* F-terminated amorphous Al2O3 (7.2 F nm⁻²), F atom (bonded to Mo, and to Al of the surface) of intact adsorbed MoF6, coverage = 0.90/nm2: r²SCAN ΔSCF on r²SCAN+rVV10 geometries (remark: not checked against measurements; one small patch, and a learned potential made the glass; the surface is metastable, as it has a lower form; at best metastable, as a reacted form is lower) F 1s binding-energy shift excluding final-state relaxation, relative to F bound to Mo in gaseous MoF6 1.25 eV
* bare non-crystalline InGaZnO4, F atom (in a molecule with no bond to the surface; bonded to Cl; 0.4 Å above the adsorbate-free surface's top heavy atom) of intact adsorbed ClF3, coverage = 0.86/nm2: r²SCAN ΔSCF on r²SCAN+rVV10 geometries (remark: not checked against measurements; one small patch, and a learned potential made the glass; partly dissociated, with a bond stretched by over 18%; at best metastable, as a reacted form is lower) initial-state part of the F 1s shift (relative to F bonded to Cl in gaseous ClF3, 1.71 Å from its heavy neighbour) 1.18 eV